We ran PET-OMAD-S (machine-learned potential) on LiRhIn₂ (Fm-3m) and found that its polycrystalline longitudinal sound velocity is 4.176 km s⁻¹, its polycrystalline shear wave velocity is 2.112 km s⁻¹ and its elastic-constant Debye temperature T_D is 276.5 K.

When Hf3SiO8 (Amm2) is calculated with PBEsol, the volumetric mass density is 9.134 g/cm3, the average distance from each atom to its closest neighbor is 1.906 Å, the unit-cell edge length a is 3.600 Å, the length of lattice vector b is 6.588 Å, the cell length c is 10.60 Å and the Si-site bond length averaged over the 4 nearest neighbours is 1.819 Å.

When RuRhCo₂ (P3m1) is calculated with PBEsol, the magnetic moment is 0.7 μB per atom.

When wurtzite GaP (P63mc) is calculated with MS2, the lowest zone-center optical phonon frequency (negative if imaginary) is 76.12 cm-1.

When LaScBr₄Cl₂ (Pm) (+1.5% uniaxial strain along [001]) is calculated with r²SCAN, the electron effective mass is 1.98 m0.

We ran PET-MAD-S 1.6 (machine-learned potential) on W₃MoN₄ (Pmm2) (+1.6% biaxial strain in the (100) plane) and found that its volume is 10 A^3/atom.

When Ir2Pt2AlAs (P4mm) is calculated with LAK, the enthalpy of formation is -0.3 eV per atom.

We ran PBE on ZnCdSSe (Pm) (+2% uniaxial strain along [010]) and found that its orientationally averaged effective hole mass (harmonic average) is 0.265 m0, its strain energy per atom is 1.677 meV/atom and its σ_uniaxial (tensile > 0) is 1.161 GPa.

When In₃Ga₃Sb₂As₄ (Pm) is calculated with MACE-MPA-0 (machine-learned potential) (remark: without LO-TO splitting), the highest phonon wavenumber at q = 0 (without LO–TO splitting) is 232 cm-1.

We ran HSE06@PBE on sodium zinc orthosilicate (Pc) (-1.2% biaxial strain in the (001) plane) and found that its calculated minimum direct band gap is 5.408 eV.

We ran CHGNet 0.3.0 (machine-learned potential) on LaSc₂BiO₆ (R32) and found that its lowest zone-center optical phonon frequency (negative if imaginary) is -165.3 cm-1.

We ran PBEsol on Sr₂HfMnO₆ (P4/mmm) (+1.5% uniaxial strain along [100]) (remark: not the ground state; doubtful) and found that its electronic DOS in a window of about ±0.2 eV centered on the Fermi energy is 0.166 states/eV per atom and its spin polarization near E_F is 89.28 %.